First-principles data

YSbSe3 (space group R3m); rev-vdW-DF2; formation energy: -1.06 eV atom⁻¹
Tl<sub>2</sub>SiS<sub>3</sub> (space group #2); r²SCAN+rVV10; formation energy: -0.69 eV atom⁻¹
MgHf2Ni9 (space group P4/mmm); r²SCAN; formation energy: -0.35 eV atom⁻¹
Rb<sub>3</sub>PdNb<sub>4</sub>P<sub>8</sub>O<sub>32</sub> (space group #1); HSE; formation energy: -2.42 eV atom⁻¹
TmLiTe<sub>2</sub> (space group #164); r²SCAN+rVV10; formation energy: -1.50 eV atom⁻¹
Ga<sub>15</sub>InGe<sub>8</sub>S<sub>8</sub> (space group #5); r²SCANh; formation energy: -0.39 eV atom⁻¹
Pb<sub>3</sub>Sr<sub>9</sub>O<sub>2</sub> (space group #164); r²SCAN; formation energy: -1.30 eV atom⁻¹
Zr<sub>2</sub>YN<sub>3</sub> (space group #139); GGA-PBEsol; formation energy: -1.89 eV atom⁻¹
Ta<sub>6</sub>BaO<sub>16</sub> (space group #38); r²SCAN; formation energy: -3.16 eV atom⁻¹
BaPd2S4 (space group P21/m); r²SCAN; formation energy: -0.82 eV atom⁻¹
CdSr<sub>2</sub>As<sub>2</sub> (space group #36); r²SCAN; formation energy: -1.15 eV atom⁻¹
Bi<sub>4</sub>Dy<sub>5</sub>Te (space group #87); r²SCAN; formation energy: -1.22 eV atom⁻¹